Calculated properties

vdW-DF-cx run on rhombohedral Cl12Sc7 (space group R-3, no. 148) finished: D(E) averaged from about 0.4 eV below to about 0.4 eV above E_F = 0.688 states/eV per atom
sX-LDA run on AgTlI2 (space group I4/mcm), (101) surface, 11.1 Å film finished: theoretical band gap = 2.61 eV
optPBE-vdW run on L12 Co3Ta finished: D(E) averaged from about 0.4 eV below to about 0.4 eV above E_F = 1.122 states/eV per atom
AM05 run on rhombohedral O3ScV (space group R-3, no. 148) finished: D(E) averaged from about 0.2 eV below to about 0.2 eV above E_F = 0.598 states/eV per atom, electron spin polarization in an energy window around E_F = 100 %, largest on-site spin moment = 1.781 Bohr magnetons
PET-OMat-S (machine-learned potential) run on monoclinic Ag3Ba3CaPd3Sr2 (space group C2, no. 5) finished: S-wave velocity of the polycrystalline material = 1.573 km/s, Debye temperature from elastic constants = 165.7 K
PBEsol run on NbMo5 (space group C2/m) finished: D(E) averaged from about 0.4 eV below to about 0.4 eV above E_F = 0.567 states/eV per atom, G_H = 119.3 GPa, Young's modulus (Voigt–Reuss–Hill average) = 311.1 GPa, Poisson's ratio (Voigt–Reuss–Hill average) = 0.304, aggregate compressional wave velocity V_P = 6.467 km/s, S-wave velocity of the polycrystalline material = 3.430 km/s
HSE06 run on B8 MgTe, Be incorporated on the Mg sublattice, 25% Be-doped finished: theoretical largest energy gap near the Fermi level = 1.708 eV, theoretical HOMO-LUMO gap = 1.708 eV [lab value: undoped MgTe (zincblende, F-43m): band gap = 3.4 eV (direct, low temperature)]
r2SCAN run on tetragonal Fe5GaV4 (space group P4/mmm, no. 123), (110) surface, 8.0 Å thick (remark: doubtful) finished: workfunction = 4.52 eV